Computed values

Crystal, Case, Functional, Remark, Result
aqueous [Cu(C2H3N3)(H2O)2]⁺ ion, "T-shaped, singlet, ligand bound by 1 ring N, protonated at ring N; ligand, in any protonation state: 1,2,4-triazole", B3LYP-D4/C-PCM with 12 explicit outer waters, a structure keeps a stray imaginary mode, "average Cu–N bond distance to the ligand ring 1.904 angstrom; d_avg(Cu–OH₂) 2.152 angstrom; hydrogen-bond number NHB (donor: solute, acceptor: outer waters) 5; no. of H-bonds accepted from outer H₂O 2"
aqueous [Cu(C3H3NS)(H2O)3]⁺ ion, "tetrahedral, singlet, ligand bound by 1 ring N; ligand, in any protonation state: thiazole", B3LYP-D4/C-PCM with 12 explicit outer waters, -, "average Cu–N bond distance to the ligand ring 1.963 angstrom; d_avg(Cu–OH₂) 2.213 angstrom; hydrogen-bond number NHB (donor: solute, acceptor: outer waters) 6; no. of H-bonds accepted from outer H₂O 3"
aqueous [Cu(CH2N5)2]⁻, "linear, singlet, ligand bound by 2 ring N; ligand, in any protonation state: 5-aminotetrazolate", B3LYP-D4/C-PCM with 12 explicit outer waters, -, "average Cu–N bond distance to the ligand ring 1.882 angstrom; hydrogen-bond number NHB (donor: solute, acceptor: outer waters) 2; no. of H-bonds accepted from outer H₂O 7"
[Cu(C7H6N2)(OH)] dissolved in water, "linear, singlet, ligand bound by 1 ring N, protonated at ring N; ligand, in any protonation state: benzimidazole", B3LYP-D4/C-PCM with 12 explicit outer waters, -, "average Cu–N bond distance to the ligand ring 1.880 angstrom; mean Cu–O(hydroxido) bond length 1.848 angstrom; hydrogen-bond number NHB (donor: solute, acceptor: outer waters) 2; no. of H-bonds accepted from outer H₂O 2"
aqueous [Cu(C3H4N2)(H2O)2]⁺ ion, "T-shaped, singlet, ligand bound by 1 ring N, protonated at ring N; ligand, in any protonation state: imidazole", B3LYP-D4/C-PCM with 12 explicit outer waters, a structure keeps a stray imaginary mode, "average Cu–N bond distance to the ligand ring 1.897 angstrom; d_avg(Cu–OH₂) 2.187 angstrom; hydrogen-bond number NHB (donor: solute, acceptor: outer waters) 5; no. of H-bonds accepted from outer H₂O 2"
[Cu(CH2N5)(OH)]⁻(aq), "linear, singlet, ligand bound by 1 ring N; ligand, in any protonation state: 5-aminotetrazolate", B3LYP-D4/C-PCM with 12 explicit outer waters, -, "average Cu–N bond distance to the ligand ring 1.879 angstrom; mean Cu–O(hydroxido) bond length 1.855 angstrom; hydrogen-bond number NHB (donor: solute, acceptor: outer waters) 2; no. of H-bonds accepted from outer H₂O 6"
aqueous [Cu(C3H4N2)(OH)(H2O)3]⁺ ion, "square pyramidal, doublet, ligand bound by 1 ring N, protonated at ring N; ligand, in any protonation state: pyrazole", B3LYP-D4/C-PCM with 12 explicit outer waters, -, "average Cu–N bond distance to the ligand ring 2.002 angstrom; mean Cu–O(hydroxido) bond length 1.944 angstrom; d_avg(Cu–OH₂) 2.137 angstrom; hydrogen-bond number NHB (donor: solute, acceptor: outer waters) 7; no. of H-bonds accepted from outer H₂O 3"